Calculated properties

When Nb2Re2S5Se3 (space group P3m1) is calculated with PBE+D3(BJ), the theoretical band gap is 0.00 eV.
We ran DFT-PBEsol on Al2Ga2InSb5 (space group R3m) and found that its volume is 30.1 Å³/atom.